Relaxed structures from a DFT study of an O vacancy near the interface of orthorhombic HfO2(100) on amorphous SiO2

They can include metastable forms and reference structures, such as a clean host or a free molecule. Learned potentials proposed many of the starting structures, and made any amorphous part.

A periodic cell (Hf50O173Si37, charge -1, net moment 1 μB), relaxed in r2SCAN:
260
Lattice="11.2608 0 0 0.0512 11.2991 0 0 0 25.829" pbc="T T T"
O 11.158 10.23 0.03
O 6.704 1.076 0.126
O 2.869 6.015 0.177
O 4.931 7.639 0.216
O 9.271 1.905 0.285
O 0.337 6.768 0.324
O 7.233 8.849 0.254
O 4.86 4.149 0.409
O 2.446 10.921 0.39
Hf 9.071 4.119 0.948
Hf 2.399 1.849 0.951
Hf 1.086 4.961 0.965
Hf 3.544 9.299 1.095
Hf 11.249 8.583 1.186
Hf 5.876 2.796 1.346
Hf 4.618 5.872 1.299
Hf 6.806 10.693 1.252
Hf 10.421 0.621 1.439
Hf 8.195 7.388 1.396
O 8.757 10.711 1.732
O 4.223 1.6 1.773
O 10.862 3.68 1.836
O 6.559 6.189 1.863
O 1.849 8.421 1.883
O 7.671 3.322 2.409
O 2.014 3.4 2.423
O 5.312 10.055 2.386
O 0.95 1.095 2.453
O 9.889 7.906 2.545
O 8.863 5.59 2.557
O 4.148 7.88 2.639
O 6.464 1.019 2.707
O 3.212 5.569 2.666
O 10.993 10.198 2.67
O 0.719 6.104 2.938
O 5.29 3.999 3.017
O 7.479 8.64 2.976
O 3.016 10.67 3.02
O 9.765 1.619 3.115
Hf 4.596 0.519 3.601
Hf 0.262 2.845 3.617
Hf 7.038 5.103 3.637
Hf 2.416 7.303 3.619
Hf 9.242 9.663 3.714
Hf 7.917 1.813 4.018
Hf 3.419 4.063 4.02
Hf 10.265 6.285 4.013
Hf 5.633 8.566 3.958
Hf 1.259 10.839 3.982
O 3.471 1.963 4.444
O 10.29 4.22 4.507
O 5.797 6.498 4.46
O 1.234 8.748 4.485
O 8.056 11.056 4.504
O 0.498 1.294 5.03
O 7.267 3.565 5.046
O 9.524 8.082 5.034
O 5.035 10.323 5.003
O 2.728 5.812 5.114
O 1.665 3.541 5.201
O 8.427 5.816 5.178
O 3.922 8.056 5.228
O 6.144 1.3 5.283
O 10.676 10.343 5.256
O 4.653 4.253 5.707
O 0.153 6.506 5.724
O 6.909 8.793 5.664
O 2.44 11.049 5.714
O 9.112 2.016 5.76
Hf 2.285 1.804 6.275
Hf 9.061 4.087 6.286
Hf 4.558 6.331 6.261
Hf 0.066 8.604 6.274
Hf 6.821 10.859 6.266
Hf 10.315 0.631 6.62
Hf 8.083 7.407 6.588
Hf 3.622 9.647 6.602
Hf 5.84 2.876 6.651
Hf 1.351 5.12 6.658
O 4.111 1.739 7.148
O 10.892 3.942 7.15
O 6.39 6.203 7.099
O 1.914 8.488 7.093
O 8.646 10.763 7.121
O 0.833 1.146 7.624
O 9.853 7.95 7.609
O 5.379 10.21 7.615
O 7.617 3.425 7.706
O 3.166 5.625 7.677
O 8.739 5.676 7.784
O 4.266 7.942 7.829
O 11.007 10.186 7.838
O 6.499 1.16 7.909
O 1.984 3.379 7.889
O 0.782 6.225 8.341
O 7.475 8.532 8.308
O 3.047 10.806 8.341
O 9.732 1.7 8.426
O 5.239 3.923 8.413
Hf 4.727 0.641 8.909
Hf 0.173 2.868 8.933
Hf 6.934 5.197 8.903
Hf 2.517 7.39 8.852
Hf 9.175 9.708 8.87
Hf 10.162 6.395 9.185
Hf 1.221 10.823 9.183
Hf 7.895 1.909 9.339
Hf 3.408 4.054 9.309
Hf 5.677 8.656 9.283
O 1.371 8.825 9.623
O 5.646 6.542 9.669
O 10.217 4.271 9.768
O 8.124 11.181 9.831
O 3.49 1.956 9.918
O 0.538 1.226 10.217
O 2.688 5.82 10.249
O 9.408 8.131 10.204
O 5.112 10.43 10.188
O 7.257 3.699 10.398
O 8.348 5.944 10.383
O 10.658 10.291 10.421
O 1.579 3.525 10.54
O 3.885 8.151 10.53
O 6.112 1.462 10.57
O 4.601 4.269 11.039
O 6.898 8.893 10.968
O 11.103 6.368 11.095
O 2.286 10.875 11.124
O 9.072 2.182 11.154
Hf 0.093 8.428 11.213
Hf 4.429 6.367 11.44
Hf 2.225 1.599 11.468
Hf 9.022 4.273 11.475
Hf 6.681 10.923 11.6
Hf 10.033 0.452 11.723
Hf 1.203 5.169 11.879
Hf 8.216 7.582 11.853
Hf 5.901 3.055 12.087
O 6.351 6.343 12.154
O 1.762 8.205 12.244
Hf 3.295 9.439 12.269
O 8.427 11.024 12.435
O 10.805 3.9 12.47
O 2.98 5.785 12.822
O 9.869 8.512 12.764
O 3.483 1.065 12.941
O 8.799 5.856 12.983
O 5.137 10.365 13.014
O 6.101 1.267 13.089
O 1.899 3.239 13.147
Si 0.247 2.59 13.177
O 7.479 3.833 13.187
O 4.582 7.711 13.167
O 10.886 10.841 13.31
O 4.549 3.441 13.572
Si 6.075 7.216 13.561
O 7.257 8.271 13.552
Si 4.793 0.516 13.732
O 0.753 5.824 13.764
Si 10.317 9.498 14.002
Si 7.825 5.173 14.117
O 2.724 9.837 14.154
Si 3.129 3.476 14.31
Si 2.231 6.086 14.305
O 6.485 6.006 14.614
O 11.096 2.535 14.72
O 0.3 8.782 14.746
O 2.832 4.833 15.142
Si 1.867 8.906 15.139
O 9.163 9.645 15.144
O 2.495 7.407 15.167
O 4.777 0.675 15.365
O 2.844 2.314 15.414
O 8.702 4.969 15.459
O 0.422 0.256 16.003
Si 11.066 1.732 16.104
Si 4.09 1.827 16.312
O 9.501 7.352 16.405
O 9.5 1.578 16.505
O 5.024 3.163 16.5
Si 9.199 8.939 16.601
Si 9.408 5.769 16.686
O 1.811 9.457 16.688
O 10.809 5.024 17.02
O 0.57 2.628 17.222
O 7.478 3.079 17.241
Si 0.6 10.419 17.157
O 7.773 9.126 17.412
O 10.44 9.638 17.409
Si 6.024 3.583 17.696
O 3.673 1.391 17.83
Si 8.681 2.161 17.761
Si 11.072 3.79 18.05
O 6.089 5.154 18.119
O 8.63 5.573 18.08
O 0.955 11.235 18.516
O 8.04 0.938 18.593
O 9.714 3.077 18.625
Si 7.063 8.896 18.873
O 5.565 2.744 19.003
Si 7.334 5.799 18.976
O 5.444 9.034 19.149
Si 4.253 1.847 19.292
O 0.684 4.285 19.297
O 7.301 7.367 19.297
O 1.246 6.874 19.663
Si 8.415 0.099 19.916
O 7.764 9.947 19.888
Si 0.328 10.912 19.966
O 10.043 11.262 20.016
O 4.714 0.538 20.099
O 0.498 9.331 20.13
O 3.297 2.659 20.344
Si 1.154 5.4 20.335
O 7.474 5.046 20.395
O 3.057 8.711 20.364
Si 1.531 8.197 20.559
Si 4.665 8.769 20.568
O 2.629 5.091 20.89
O 0.977 0.46 21.131
O 7.963 0.941 21.196
O 5.08 4.364 21.161
O 5.16 7.418 21.318
Si 3.571 3.899 21.39
O 0.184 5.472 21.639
Si 4.684 0.177 21.682
Si 6.577 4.623 21.667
O 5.044 9.902 21.669
O 1.109 7.875 22.093
O 3.262 0.449 22.335
O 7.205 3.272 22.265
Si 7.233 1.675 22.398
Si 1.692 0.676 22.545
O 5.748 1.055 22.521
O 6.488 5.776 22.805
Si 0.462 6.564 22.814
Si 5.441 7.016 22.866
O 3.389 3.665 22.991
O 1.396 2.154 23.136
O 4.068 6.671 23.628
O 8.093 1.4 23.747
O 10.358 6.74 23.654
O 6.147 8.22 23.715
O 1.244 10.892 23.652
O 1.61 6.153 23.859
Si 2.526 2.858 24.112
Si 2.808 6.939 24.649
O 3.32 1.74 24.942
O 2.635 8.47 25.134
Si 7.904 1.92 25.244
Si 10.144 6.43 25.248
Si 5.855 8.679 25.222
Si 1.146 11.072 25.239
O 1.884 3.584 25.473
O 10.637 4.781 25.504
O 7.413 3.421 25.598
O 5.182 10.103 25.604
O 0.588 1.242 25.755
O 8.595 5.888 25.788
O 9.643 7.981 25.824

A periodic cell (Hf50O173Si37, charge -2), relaxed in r2SCAN:
260
Lattice="11.2608 0 0 0.0512 11.2991 0 0 0 25.829" pbc="T T T"
O 11.168 10.204 0.028
O 6.707 1.046 0.126
O 2.875 5.995 0.187
O 4.929 7.617 0.218
O 7.232 8.83 0.239
O 9.277 1.87 0.265
O 0.34 6.751 0.323
O 4.872 4.132 0.384
O 2.457 10.903 0.397
Hf 9.072 4.095 0.945
Hf 2.401 1.83 0.954
Hf 1.093 4.947 0.986
Hf 3.545 9.279 1.116
Hf 11.248 8.562 1.192
Hf 5.874 2.775 1.336
Hf 4.623 5.842 1.305
Hf 6.809 10.667 1.266
Hf 10.424 0.599 1.443
Hf 8.192 7.371 1.392
O 8.762 10.689 1.726
O 4.224 1.584 1.77
O 10.861 3.651 1.829
O 6.565 6.174 1.85
O 1.847 8.402 1.88
O 7.667 3.297 2.393
O 2.01 3.374 2.413
O 5.307 10.03 2.393
O 0.954 1.07 2.454
O 8.861 5.57 2.547
O 9.883 7.886 2.544
O 3.188 5.544 2.641
O 4.146 7.855 2.644
O 6.46 0.994 2.702
O 10.992 10.178 2.675
O 0.707 6.083 2.925
O 5.282 4.006 2.982
O 7.474 8.632 2.963
O 3.016 10.644 3.021
O 9.761 1.595 3.105
Hf 4.598 0.497 3.614
Hf 0.258 2.819 3.62
Hf 7.04 5.084 3.633
Hf 2.413 7.284 3.624
Hf 9.244 9.643 3.727
Hf 7.914 1.786 4.019
Hf 3.412 4.044 4.007
Hf 10.257 6.265 4.014
Hf 5.633 8.547 3.97
Hf 1.261 10.818 3.998
O 3.472 1.947 4.432
O 5.8 6.48 4.44
O 10.28 4.197 4.487
O 1.234 8.729 4.482
O 8.054 11.032 4.504
O 0.493 1.273 5.032
O 7.259 3.538 5.021
O 9.517 8.062 5.034
O 5.035 10.303 5.013
O 2.726 5.788 5.079
O 1.657 3.525 5.17
O 8.428 5.79 5.176
O 3.921 8.034 5.233
O 6.143 1.274 5.271
O 10.683 10.319 5.272
O 9.112 1.986 5.747
O 4.649 4.232 5.678
O 0.163 6.501 5.696
O 6.91 8.772 5.663
O 2.444 11.027 5.717
Hf 2.28 1.791 6.281
Hf 9.05 4.051 6.279
Hf 4.557 6.308 6.262
Hf 0.07 8.585 6.289
Hf 6.817 10.844 6.287
Hf 5.812 2.848 6.649
Hf 1.351 5.104 6.63
Hf 8.081 7.391 6.593
Hf 3.62 9.627 6.628
Hf 10.314 0.609 6.653
O 4.105 1.692 7.134
O 10.883 3.94 7.116
O 6.39 6.197 7.079
O 1.909 8.475 7.096
O 8.653 10.72 7.124
O 0.848 1.115 7.631
O 3.136 5.628 7.612
O 9.871 7.898 7.612
O 5.392 10.167 7.63
O 7.597 3.404 7.672
O 1.978 3.372 7.827
O 8.722 5.647 7.789
O 4.265 7.916 7.836
O 6.471 1.137 7.899
O 11.005 10.172 7.888
O 0.76 6.215 8.314
O 7.506 8.497 8.312
O 9.717 1.7 8.399
O 5.223 3.938 8.367
O 3.048 10.729 8.373
Hf 0.18 2.874 8.921
Hf 6.912 5.182 8.918
Hf 2.526 7.349 8.864
Hf 9.188 9.677 8.902
Hf 4.705 0.618 8.971
Hf 10.156 6.304 9.158
Hf 7.859 1.923 9.307
Hf 3.399 4.003 9.308
Hf 5.684 8.633 9.285
Hf 1.241 10.819 9.261
O 10.16 4.267 9.701
O 5.662 6.545 9.665
O 1.294 8.738 9.652
O 3.469 1.955 9.844
O 8.145 11.172 9.788
O 0.5 1.239 10.188
O 2.803 5.797 10.153
O 9.589 8.075 10.184
O 5.134 10.379 10.227
O 7.19 3.685 10.346
O 1.537 3.54 10.449
O 8.367 5.957 10.401
O 6.117 1.405 10.547
O 10.73 10.271 10.505
O 3.862 8.143 10.552
O 7.008 8.892 10.899
O 4.584 4.243 11.043
O 0.067 6.44 10.966
O 8.982 2.16 11.099
O 2.382 10.923 11.147
Hf 0.189 8.418 11.339
Hf 8.969 4.236 11.53
Hf 4.394 6.329 11.452
Hf 10.093 0.576 11.625
Hf 2.182 1.704 11.593
Hf 6.812 10.926 11.576
Hf 8.255 7.595 11.843
Hf 1.024 4.941 12.037
Hf 5.811 2.988 12.119
O 6.359 6.424 12.125
Hf 3.417 9.505 12.281
O 10.669 3.942 12.372
O 1.773 8.415 12.404
O 8.569 10.897 12.366
O 4.047 1.468 12.625
O 2.891 5.925 12.775
O 9.957 8.567 12.82
O 2.178 3.356 12.969
O 8.784 5.926 13.015
O 5.199 10.466 13.009
O 6.459 1.257 13.145
O 7.449 3.893 13.144
O 4.604 7.785 13.162
Si 0.698 1.008 13.54
Si 6.096 7.286 13.53
O 7.289 8.339 13.507
O 10.858 10.967 13.45
Si 5.031 0.659 13.668
O 4.751 3.676 13.699
O 0.689 5.882 13.826
Si 7.789 5.206 14.104
Si 10.323 9.537 14.087
Si 3.222 3.601 14.221
O 2.864 9.908 14.217
Si 2.2 6.159 14.277
O 11.21 2.091 14.568
O 6.491 6.097 14.605
O 0.364 8.925 14.802
O 2.844 4.918 15.093
O 2.502 7.46 15.16
Si 1.958 8.98 15.154
O 9.185 9.669 15.235
O 4.88 0.815 15.296
O 2.926 2.414 15.32
O 8.637 4.958 15.468
Si 11.043 1.686 16.095
O 0.334 0.176 16.175
Si 4.141 1.937 16.242
O 9.494 7.329 16.36
O 9.462 1.666 16.468
O 5.047 3.274 16.523
Si 9.376 5.753 16.668
Si 9.231 8.898 16.664
O 1.893 9.455 16.736
O 10.778 5.013 16.997
O 0.561 2.639 17.158
O 7.489 3.164 17.297
Si 0.641 10.322 17.263
O 7.806 9.091 17.474
O 10.498 9.499 17.51
Si 6.028 3.656 17.733
O 3.7 1.455 17.754
Si 8.676 2.205 17.759
Si 11.079 3.788 18.017
O 8.636 5.624 18.097
O 6.091 5.22 18.188
O 8.025 0.963 18.561
O 9.741 3.072 18.636
O 1.031 11.115 18.627
Si 7.062 8.895 18.92
O 5.568 2.775 19.013
Si 7.361 5.83 19.028
O 5.432 8.995 19.141
Si 4.247 1.872 19.238
O 0.708 4.293 19.253
O 7.342 7.39 19.41
O 1.205 6.883 19.674
Si 8.391 0.139 19.893
O 7.697 10.008 19.912
O 10.016 11.251 19.946
O 4.682 0.542 20.034
Si 0.294 10.883 20.037
O 3.295 2.675 20.308
Si 1.153 5.393 20.319
O 3.018 8.719 20.338
O 0.422 9.311 20.306
O 7.503 5.034 20.426
Si 1.51 8.182 20.602
Si 4.627 8.762 20.551
O 2.636 5.101 20.867
O 0.875 0.49 21.192
O 7.991 1.016 21.168
O 5.082 4.372 21.165
O 5.109 7.42 21.321
Si 3.571 3.901 21.372
Si 4.654 0.191 21.619
O 0.193 5.427 21.634
O 5.003 9.915 21.63
Si 6.575 4.63 21.684
O 1.179 7.797 22.139
O 3.232 0.481 22.269
O 7.185 3.285 22.312
O 5.736 1.056 22.449
Si 7.221 1.684 22.387
Si 1.672 0.688 22.562
O 6.481 5.8 22.802
Si 0.481 6.497 22.831
Si 5.413 7.021 22.866
O 3.378 3.649 22.97
O 1.38 2.159 23.163
O 4.052 6.646 23.629
O 8.064 1.365 23.736
O 10.37 6.702 23.651
O 6.109 8.236 23.705
O 1.276 10.878 23.662
O 1.612 6.076 23.889
Si 2.531 2.855 24.119
Si 2.799 6.91 24.66
O 3.327 1.726 24.931
O 2.625 8.444 25.131
Si 7.903 1.888 25.239
Si 5.842 8.666 25.227
Si 1.159 11.048 25.25
Si 10.149 6.406 25.251
O 1.898 3.57 25.485
O 10.643 4.761 25.509
O 7.419 3.391 25.584
O 5.173 10.087 25.62
O 0.594 1.218 25.755
O 8.598 5.866 25.781
O 9.646 7.959 25.817

A periodic cell (Hf50O173Si37, charge +2), relaxed in r2SCAN:
260
Lattice="11.2608 0 0 0.0512 11.2991 0 0 0 25.829" pbc="T T T"
O 11.147 10.228 0.032
O 6.701 1.068 0.126
O 2.855 6.01 0.142
O 4.926 7.646 0.201
O 9.262 1.888 0.295
O 0.325 6.746 0.309
O 7.227 8.836 0.266
O 4.842 4.121 0.431
O 2.438 10.909 0.385
Hf 2.409 1.83 0.929
Hf 9.07 4.093 0.93
Hf 1.078 4.938 0.918
Hf 3.532 9.269 1.039
Hf 4.604 5.874 1.248
Hf 11.24 8.564 1.158
Hf 6.796 10.682 1.234
Hf 5.88 2.77 1.338
Hf 10.422 0.599 1.425
Hf 8.188 7.365 1.379
O 8.75 10.687 1.749
O 4.221 1.576 1.79
O 10.862 3.673 1.842
O 6.542 6.162 1.862
O 1.84 8.406 1.879
O 7.674 3.302 2.411
O 2.022 3.38 2.435
O 5.314 10.048 2.391
O 0.941 1.079 2.468
O 9.887 7.885 2.532
O 8.855 5.569 2.567
O 4.149 7.871 2.623
O 6.472 0.999 2.713
O 3.237 5.555 2.654
O 10.995 10.173 2.671
O 0.724 6.091 2.948
O 7.477 8.6 2.996
O 9.77 1.598 3.128
O 5.299 3.937 3.057
O 3.009 10.659 3.051
Hf 4.591 0.499 3.583
Hf 0.267 2.822 3.593
Hf 7.024 5.074 3.612
Hf 2.409 7.284 3.577
Hf 9.23 9.643 3.68
Hf 5.621 8.549 3.927
Hf 7.923 1.787 3.993
Hf 3.42 4.037 3.989
Hf 10.261 6.263 3.984
Hf 1.251 10.825 3.97
O 3.467 1.933 4.482
O 10.296 4.195 4.522
O 5.795 6.477 4.472
O 1.238 8.727 4.497
O 8.057 11.03 4.522
O 7.278 3.534 5.048
O 9.528 8.057 5.027
O 5.035 10.3 5.011
O 0.497 1.279 5.067
O 2.731 5.788 5.103
O 1.661 3.524 5.212
O 8.42 5.788 5.191
O 3.917 8.038 5.228
O 6.137 1.274 5.293
O 10.66 10.326 5.26
O 4.652 4.227 5.725
O 0.144 6.48 5.737
O 6.907 8.773 5.68
O 9.114 1.984 5.782
O 2.419 11.025 5.751
Hf 9.074 4.048 6.246
Hf 4.557 6.306 6.22
Hf 0.069 8.581 6.231
Hf 6.823 10.829 6.239
Hf 2.287 1.78 6.257
Hf 8.077 7.385 6.538
Hf 10.328 0.602 6.607
Hf 5.851 2.847 6.609
Hf 1.354 5.097 6.621
Hf 3.618 9.619 6.575
O 6.386 6.198 7.113
O 1.908 8.45 7.104
O 4.105 1.731 7.195
O 10.886 3.928 7.191
O 8.641 10.759 7.161
O 9.848 7.918 7.605
O 5.372 10.183 7.621
O 0.833 1.12 7.7
O 7.618 3.407 7.702
O 3.155 5.606 7.668
O 8.746 5.638 7.803
O 4.261 7.922 7.839
O 11.018 10.156 7.837
O 6.508 1.118 7.923
O 1.984 3.351 7.886
O 7.487 8.505 8.33
O 5.279 3.908 8.412
O 0.768 6.219 8.367
O 3.026 10.736 8.383
O 9.737 1.707 8.469
Hf 2.5 7.402 8.816
Hf 9.191 9.674 8.835
Hf 4.717 0.582 8.879
Hf 0.171 2.834 8.915
Hf 6.926 5.2 8.87
Hf 10.138 6.375 9.11
Hf 3.46 4.012 9.216
Hf 1.197 10.825 9.213
Hf 7.862 1.926 9.292
Hf 5.673 8.626 9.257
O 1.257 8.753 9.65
O 5.631 6.528 9.698
O 10.345 4.333 9.852
O 3.512 1.89 9.957
O 8.256 11.209 9.952
O 2.727 5.776 10.184
O 9.556 8.089 10.171
O 5.103 10.383 10.202
O 0.515 1.25 10.386
O 7.268 3.71 10.376
O 8.375 5.948 10.375
O 10.658 10.29 10.384
O 1.658 3.48 10.489
O 6.133 1.438 10.555
O 3.84 8.111 10.574
O 6.933 8.883 10.943
O 4.578 4.243 11.037
O 11.25 6.525 11.026
O 2.311 10.859 11.144
O 9.048 2.222 11.169
Hf 0.112 8.552 11.342
Hf 4.439 6.327 11.439
Hf 2.279 1.588 11.474
Hf 9.009 4.284 11.475
Hf 1.259 5.136 11.529
Hf 9.734 0.386 11.572
Hf 6.602 10.908 11.618
Hf 8.201 7.587 11.84
Hf 5.953 3.037 12.046
O 6.362 6.3 12.146
Hf 3.319 9.43 12.3
O 10.894 3.951 12.414
O 1.715 8.295 12.36
O 8.3 10.942 12.546
O 9.823 8.596 12.748
O 2.682 5.886 12.763
O 3.463 1.084 12.998
O 8.841 5.851 12.967
O 5.113 10.357 13.047
O 6.064 1.259 13.07
O 10.821 10.952 13.143
O 1.93 3.302 13.235
O 7.545 3.816 13.162
O 4.561 7.581 13.217
O 4.637 3.463 13.52
O 7.243 8.219 13.536
Si 6.084 7.137 13.581
Si 4.78 0.517 13.779
Si 0.401 3.766 13.82
Si 10.231 9.666 13.97
Si 7.883 5.144 14.124
O 0.693 5.322 14.233
O 2.772 9.81 14.193
Si 3.281 3.481 14.331
Si 2.21 6.021 14.361
O 6.53 5.941 14.618
O 11.055 2.593 14.66
O 0.238 8.953 14.665
O 3.102 4.906 15.087
O 2.235 7.387 15.139
Si 1.786 8.962 15.135
O 9.088 9.747 15.11
O 4.779 0.679 15.397
O 2.899 2.365 15.431
O 8.813 4.968 15.426
O 0.385 0.318 15.939
Si 11.046 1.796 16.087
O 9.466 7.408 16.331
Si 4.115 1.833 16.37
O 9.488 1.666 16.466
O 5.056 3.161 16.515
Si 9.131 8.995 16.564
Si 9.417 5.834 16.691
O 1.726 9.502 16.673
O 10.833 5.12 17.043
O 0.588 2.731 17.133
Si 0.525 10.492 17.132
O 7.494 3.124 17.275
O 7.711 9.144 17.369
O 10.368 9.709 17.355
Si 6.034 3.6 17.736
Si 8.706 2.208 17.773
O 3.663 1.403 17.864
Si 11.106 3.855 18.045
O 8.601 5.616 18.043
O 6.072 5.173 18.138
O 0.789 0.051 18.468
O 8.125 0.952 18.582
O 9.762 3.122 18.608
Si 7.035 8.921 18.857
O 5.572 2.737 19.019
Si 7.323 5.83 18.982
O 5.424 9.051 19.144
Si 4.257 1.852 19.335
O 0.76 4.3 19.27
O 7.3 7.397 19.283
O 1.296 6.882 19.642
O 7.757 9.971 19.848
Si 8.427 0.107 19.923
Si 0.328 10.933 19.95
O 0.557 9.352 19.992
O 4.712 0.537 20.124
O 10.043 11.236 20.118
Si 1.194 5.417 20.329
O 3.302 2.671 20.373
O 7.49 5.065 20.39
O 3.069 8.731 20.41
Si 1.538 8.219 20.53
Si 4.677 8.781 20.58
O 2.652 5.111 20.922
O 1.038 0.444 21.101
O 7.926 0.965 21.17
O 5.104 4.364 21.169
O 5.18 7.419 21.305
Si 3.594 3.916 21.409
O 0.182 5.489 21.599
Si 4.705 0.172 21.708
Si 6.602 4.633 21.67
O 5.089 9.903 21.682
O 1.028 7.924 22.048
O 7.235 3.289 22.276
O 3.284 0.419 22.378
Si 7.235 1.691 22.395
Si 1.713 0.657 22.533
O 5.748 1.08 22.543
O 6.504 5.782 22.811
Si 0.429 6.591 22.769
Si 5.457 7.019 22.85
O 3.413 3.675 23.012
O 1.421 2.135 23.132
O 4.077 6.686 23.617
O 10.334 6.721 23.635
O 1.23 10.884 23.643
O 8.103 1.392 23.741
O 6.166 8.22 23.707
O 1.592 6.192 23.812
Si 2.544 2.845 24.099
Si 2.798 6.938 24.607
O 3.339 1.738 24.954
O 2.624 8.465 25.129
Si 7.903 1.906 25.231
Si 10.132 6.41 25.223
Si 5.863 8.677 25.203
Si 1.137 11.064 25.224
O 1.884 3.566 25.465
O 10.628 4.756 25.489
O 7.407 3.404 25.604
O 5.187 10.099 25.6
O 0.587 1.232 25.764
O 8.59 5.867 25.792
O 9.632 7.962 25.812
